First-principles data

Compound & Space group & System & Method & Result \\
\hline
NiAs-type aluminum phosphide & - & point defect Hg(Al), 1-in-18 replacement & vdW-DF3-opt1 & DOS within ~0.4 eV of EF 0.240 states/eV per atom \\
Ge6Ir7Sc4 & Im-3m & point defect W(Sc), 1-in-8 replacement & HISS & DOS within ~0.4 eV of EF 0.296 states/eV per atom \\
IrSn2 & Fm-3m & point defect Pt(Sn), 1-in-16 replacement & HSEsol & DOS within ~0.4 eV of EF 0.378 states/eV per atom \\
Te6Zr5 & P-3m1 & - & AM05 & DOS within ~0.4 eV of EF 0.619 states/eV per atom \\
MgYZn4 & P6/mmm & point defect Al(Mg), 1-in-6 replacement & HSE06 hybrid DFT & DOS within ~0.4 eV of EF 0.367 states/eV per atom \\
Sb3Y5 & P63/mcm & - & DFT-LDA & DOS within ~0.4 eV of EF 0.816 states/eV per atom \\
ordered Nb3Mo0.5W0.5 & Cmmm & - & SOGGA & DOS within ~0.4 eV of EF 1.077 states/eV per atom; ΔE_mix vs. P4/mmm Nb3Mo and P4/mmm Nb3W -0.071 meV/atom \\
P3Se2TeY6 & P-1 & point defect Br(Se), 1-in-6 replacement & HSE06 hybrid DFT & DOS within ~0.4 eV of EF 0.294 states/eV per atom \\